Crystal & Space group & Theory & Remark & ΔH_mix relative to BaGa2 (P6/mmm) and BaGe2 (P6/mmm) [meV per atom] \\
\hline
GaBaGe & No. 187 & DFT-r2SCAN & doubtful: the cell and its end members may not have kept one structure & -85.65 \\